## a-InGaZnO₄ (cooling rate 3 K/ps), O atom (bonded to 2 In and 2 Ga; to 1 In, 2 Ga and 1 Zn without the defect; 2.03 Å from the defect) at an O vacancy (charge +2; the missing O was bonded to 3 In; nearest metals In at 2.2 Å, In at 2.3 Å, In at 2.4 Å, Zn at 2.8 Å and Ga at 3.4 Å)
HSE06 on r2SCAN geometries results
remark: such values missed their lab check; a learned potential made the glass; includes a lasting rearrangement of the glass
C_Q (e²qQ/h) of ¹⁷O: 3.15 MHz